DFT results

crystal & case & theory & remark & result \\
\hline
Ga-site Al near the a-Al$_{2}$O$_{3}$/a-InGaZnO$_{4}$ interface & d = 2.2 Å from interface 1 into a-InGaZnO$_{4}$, local coordination 5 × O & r2SCAN & one site in one model; a metastable level in HSE06; includes a wider rearrangement of the stack; involves a charge at which the stack's own anions bond to each other; the same calculation in HSE06 missed its lab check & defect level (+2/+1) above E$_{V}$ of a-InGaZnO$_{4}$ 0.86 eV \\
defect complex of an O vacancy and 2 N substituted for 2 adjoining O in the vicinity of the a-SiO$_{2}$–a-InGaZnO$_{4}$ interface (structural model 2) & 0.5 Å into the a-InGaZnO$_{4}$ from interface 2 & r2SCAN & one site in one model; a metastable level in HSE06; the glass itself may hold the carrier; involves a charge at which two N have bonded as N2 or its anion; the defect moves or rebonds away from this site; a nearby site is lower; a lower state of another sort isn't counted; includes a wider rearrangement of the stack; an unsure charge correction; the same calculation in HSE06 missed its lab check & defect level (+5/+4) above E$_{V}$ of a-InGaZnO$_{4}$ 1.10 eV \\